HISS + transition-state theory with r2SCAN prefactors gives interstitial H in amorphous InGaZnO4 (cooled at 3 K/ps) (168-atom sample no. 2) (remark: a learned potential made the glass; the activation energy is too high, to judge by measurements; the highest saddle's energy is only estimated) a common logarithm of the defect's diffusion coefficient in cm² s⁻¹, charge state +1, 100 °C of -20.4, a common logarithm of the defect's diffusion coefficient in cm² s⁻¹, charge state +1, 200 °C of -16.3, a common logarithm of the defect's diffusion coefficient in cm² s⁻¹, charge state +1, 300 °C of -13.6 and a common logarithm of the defect's diffusion coefficient in cm² s⁻¹, charge state +1, 400 °C of -11.7.
HISS + transition-state theory with r2SCAN prefactors predicts that interstitial H in amorphous In-Ga-Zn oxide (In:Ga:Zn = 1:1:4) (156-atom sample no. 3) (remark: a learned potential made the glass; the activation energy is too high, to judge by measurements) has a common logarithm of the defect's diffusion coefficient in cm² s⁻¹, charge state +1, 100 °C of -18.0, a common logarithm of the defect's diffusion coefficient in cm² s⁻¹, charge state +1, 200 °C of -14.5, a common logarithm of the defect's diffusion coefficient in cm² s⁻¹, charge state +1, 300 °C of -12.3 and a common logarithm of the defect's diffusion coefficient in cm² s⁻¹, charge state +1, 400 °C of -10.7.
HISS + transition-state theory with r2SCAN prefactors predicts that H interstitial in amorphous In-Zn-O (In:Zn = 1:5) (simulation cell of 150 atoms, sample ID 2) (remark: a learned potential made the glass; the activation energy is too high, to judge by measurements) has a common logarithm of the defect's diffusion coefficient in cm² s⁻¹, charge state +1, 100 °C of -19.0, a common logarithm of the defect's diffusion coefficient in cm² s⁻¹, charge state +1, 200 °C of -15.3, a common logarithm of the defect's diffusion coefficient in cm² s⁻¹, charge state +1, 300 °C of -12.9 and a common logarithm of the defect's diffusion coefficient in cm² s⁻¹, charge state +1, 400 °C of -11.2.
HSE06 + transition-state theory with r2SCAN prefactors predicts that H_i defect in amorphous In-Ga-Zn oxide, cation ratio In:Ga:Zn = 2:1:2 (sample average) (remark: a learned potential made the glass; the activation energy is too high, to judge by measurements) has a common logarithm of the defect's diffusion coefficient in cm² s⁻¹, charge state +1, 100 °C of -18.4, a common logarithm of the defect's diffusion coefficient in cm² s⁻¹, charge state +1, 200 °C of -14.8, a common logarithm of the defect's diffusion coefficient in cm² s⁻¹, charge state +1, 300 °C of -12.5 and a common logarithm of the defect's diffusion coefficient in cm² s⁻¹, charge state +1, 400 °C of -10.8.
HISS + transition-state theory with r2SCAN prefactors gives V_O defect in amorphous In-Ga-Zn oxide, In/Ga/Zn = 5/1/3 (simulation cell of 168 atoms, sample ID 5) (remark: a learned potential made the glass; not checked against measurements) a log10 D_eff [cm²/s] (T = 100 °C, EF = CBM, trapping at q = 0) of -20.6, a log10 D_eff [cm²/s] (T = 200 °C, EF = CBM, trapping at q = 0) of -16.8, a log10 D_eff [cm²/s] (T = 300 °C, EF = CBM, trapping at q = 0) of -14.2 and a log10 D_eff [cm²/s] (T = 400 °C, EF = CBM, trapping at q = 0) of -12.4.
HISS + transition-state theory with r2SCAN prefactors predicts that H_i defect in amorphous In-Ga-Zn oxide, cation ratio In:Ga:Zn = 2:3:1 (simulation cell of 174 atoms, sample ID 4) (remark: a learned potential made the glass; the activation energy is too high, to judge by measurements) has a common logarithm of the defect's diffusion coefficient in cm² s⁻¹, charge state +1, 100 °C of -21.7, a common logarithm of the defect's diffusion coefficient in cm² s⁻¹, charge state +1, 200 °C of -17.4, a common logarithm of the defect's diffusion coefficient in cm² s⁻¹, charge state +1, 300 °C of -14.7 and a common logarithm of the defect's diffusion coefficient in cm² s⁻¹, charge state +1, 400 °C of -12.7.
DD-PBE0 + transition-state theory with r2SCAN prefactors predicts that H interstitial in amorphous Ga-Zn-O (Ga:Zn = 2:1) (sample average) (remark: a learned potential made the glass; the activation energy is too high, to judge by measurements) has a log10 D_eff [cm²/s] (T = 100 °C, EF = CBM, trapping at q = -1) of -30.7, a log10 D_eff [cm²/s] (T = 200 °C, EF = CBM, trapping at q = -1) of -24.4, a log10 D_eff [cm²/s] (T = 300 °C, EF = CBM, trapping at q = -1) of -20.3 and a log10 D_eff [cm²/s] (T = 400 °C, EF = CBM, trapping at q = -1) of -17.4.
HSE06 + transition-state theory with r2SCAN prefactors predicts that interstitial H in amorphous In-Ga-Zn oxide (In:Ga:Zn = 1:4:1) (174-atom sample no. 5) (remark: a learned potential made the glass; the activation energy is too high, to judge by measurements) has a log10 D_eff [cm²/s] (T = 300 °C, EF = CBM, trapping at q = -1) of -14.3.
r2SCAN + transition-state theory gives V_O defect in amorphous In-Ga-Zn oxide, In/Ga/Zn = 1/2/1 (simulation cell of 171 atoms, sample ID 7) (remark: a learned potential made the glass; not checked against measurements) a common logarithm of the defect's diffusion coefficient in cm² s⁻¹, charge state +2, 100 °C of -25.3, a common logarithm of the defect's diffusion coefficient in cm² s⁻¹, charge state +2, 200 °C of -20.3, a common logarithm of the defect's diffusion coefficient in cm² s⁻¹, charge state +2, 300 °C of -17.0 and a common logarithm of the defect's diffusion coefficient in cm² s⁻¹, charge state +2, 400 °C of -14.8.
r2SCAN + transition-state theory gives H interstitial in amorphous Ga-Zn-O (Ga:Zn = 5:1) (simulation cell of 174 atoms, sample ID 7) (remark: a learned potential made the glass; the activation energy is too high, to judge by measurements) a common logarithm of the defect's diffusion coefficient in cm² s⁻¹, charge state +1, 100 °C of -16.5, a common logarithm of the defect's diffusion coefficient in cm² s⁻¹, charge state +1, 200 °C of -13.3, a common logarithm of the defect's diffusion coefficient in cm² s⁻¹, charge state +1, 300 °C of -11.2 and a common logarithm of the defect's diffusion coefficient in cm² s⁻¹, charge state +1, 400 °C of -9.8.
HSE06 + transition-state theory with r2SCAN prefactors predicts that an O vacancy in amorphous In-Ga-Zn oxide (In:Ga:Zn = 1:1:2) (162-atom sample no. 6) (remark: a learned potential made the glass; not checked against measurements) has a common logarithm of the defect's diffusion coefficient in cm² s⁻¹, charge state +2, 100 °C of -15.9, a common logarithm of the defect's diffusion coefficient in cm² s⁻¹, charge state +2, 200 °C of -12.8, a common logarithm of the defect's diffusion coefficient in cm² s⁻¹, charge state +2, 300 °C of -10.9 and a common logarithm of the defect's diffusion coefficient in cm² s⁻¹, charge state +2, 400 °C of -9.5.
r2SCAN + transition-state theory predicts that hydrogen interstitial in a-Ga2O3 (simulation cell of 180 atoms, sample ID 4) (remark: a learned potential made the glass; the activation energy is too high, to judge by measurements) has a log10 D_eff [cm²/s] (T = 100 °C, EF = CBM, trapping at q = -1) of -16.6, a log10 D_eff [cm²/s] (T = 200 °C, EF = CBM, trapping at q = -1) of -13.6, a log10 D_eff [cm²/s] (T = 300 °C, EF = CBM, trapping at q = -1) of -11.6 and a log10 D_eff [cm²/s] (T = 400 °C, EF = CBM, trapping at q = -1) of -10.2.